hybrid DFT (HSE06) gives TiGeO4 (Cmmm) a calculated min. direct gap of 2.910 eV.
PET-OMat-S (machine-learned potential) predicts that IrNi3Si4 (R3) has a lowest Γ-point phonon frequency excluding acoustic modes (imaginary reported as negative) of 109.6 cm^-1.
DFT-PBEsol predicts that A15 Mo3Si (Pm-3n) has an electronic DOS in a window of about ±0.2 eV centered on the Fermi energy of 0.494 states/eV per atom.
SevenNet-0 (machine-learned potential) gives Zr3O (R32) (-3% axial strain in the [11-20] direction) a strain energy E_s of 3.647 meV per atom and a uniaxial stress (+ tensile, − compressive) of -2.321 GPa.
DFT-PBEsol predicts that Mo3Ni3Ge2Si (P-6) has a theoretical density of 9.045 g/cm3, an average nearest-neighbor distance of 2.378 angstrom, a cell parameter a of 5.973 angstrom, a c-axis length of 3.787 angstrom and a ⟨d⟩ from the Ni site to its 12 NNs of 2.633 angstrom.
DFT-PBEsol gives BaAlSiH (P3m1) (biaxially strained by -2.4% in the (0001) plane) a strain component in the direction normal to (0001) of 2.059 %.
DFT (r2SCAN) gives TaV2 Laves phase (Fd-3m) a cell parameter a of 7.101 angstrom, a theoretical density of 10.49 g/cm3, an average nearest-neighbor distance of 2.655 angstrom, a shortest Ta–neighbor distance in the first coordination shell of 2.944 angstrom and a distance from tantalum to the furthest atom in its first coordination sphere of 3.075 angstrom. In experiments on it, a = 7.16 Å (MgCu2 type, neutron diffraction).
DFT-PBEsol predicts that VNb2TaO8 (Pm) (shear strain of +2.25% between the [010] and [100] directions) has an average nearest-neighbor distance of 1.966 angstrom, a shortest V–neighbor distance in the first coordination shell of 1.945 angstrom and a distance from vanadium to the furthest atom in its first coordination sphere of 2.042 angstrom.
DFT-PBE gives ordered LiBr0.75Cl0.25 (Pm-3m) a theoretical density of 3.143 g/cm3, an average nearest-neighbor distance of 2.715 angstrom, a cell parameter a of 5.430 angstrom and a ⟨d⟩ from the Li site to its 6 NNs of 2.715 angstrom.
DFT (r2SCAN) gives a sheet of Nb2Se2STe (remark: doubtful) a workfunction of 5.37 eV.
DFT (r2SCAN) gives Mg2Cu (Fddd) (+1% axial strain in the [010] direction) a distance from magnesium to the furthest atom in its first coordination sphere of 3.391 angstrom and a mean transverse strain ε_trans of -0.205 %.
DFT-PBEsol gives Ba2SrTi3O9 (Cmmm) (biaxially strained by +2% in the (001) plane) an average volume per atom of 12.6 Å³ per atom.